First-principles data

| crystal | space group | functional | result | experiment |
|---|---|---|---|---|
| Hf4PdC3 | R-3m | r2SCAN+rVV10 | volumetric mass density 12.69 g/cc; formation energy with respect to competing phases 59 meV per atom; cohesive energy 7.77 eV per atom; density of states at the Fermi level 0.36 per eV per atom | - |
| AlTi4N3 | P63/mmc, no. 194 | r2SCAN+rVV10 | volumetric mass density 4.83 g/cc; formation energy with respect to competing phases -24 meV per atom; cohesive energy 6.42 eV per atom; density of states at the Fermi level 0.15 per eV per atom | density = 4.7 g/cm³ (413 MAX phase) |
| Sc4AsSe3 | R-3m, no. 166 | DFT-r2SCAN | volumetric mass density 4.99 g/cc; formation energy with respect to competing phases 19 meV per atom; cohesive energy 5.10 eV per atom; density of states at the Fermi level 0.51 per eV per atom | - |
| InTi3Se6 | Cm, no. 8 | r2SCAN+rVV10 | volumetric mass density 4.86 g/cc; formation energy with respect to competing phases 45 meV per atom; cohesive energy 4.53 eV per atom; density of states at the Fermi level 0.40 per eV per atom | - |
| Na3WN3 | Cc | DFT-r2SCAN | volumetric mass density 4.60 g/cc; formation energy with respect to competing phases -59 meV per atom; cohesive energy 4.26 eV per atom | - |
| Li2BaPb3 | P6/mmm | DFT-r2SCAN | volumetric mass density 7.50 g/cc; formation energy with respect to competing phases 5 meV per atom; cohesive energy 2.78 eV per atom; density of states at the Fermi level 0.35 per eV per atom | - |
| Ti3Ag | P4/nmm, no. 129 | DFT-r2SCAN | volumetric mass density 6.06 g/cc; formation energy with respect to competing phases 59 meV per atom; cohesive energy 4.20 eV per atom; density of states at the Fermi level 1.04 per eV per atom | - |
| CdAl4As4S | P1 | DFT-r2SCAN | volumetric mass density 3.97 g/cc; formation energy with respect to competing phases 24 meV per atom; cohesive energy 3.64 eV per atom | - |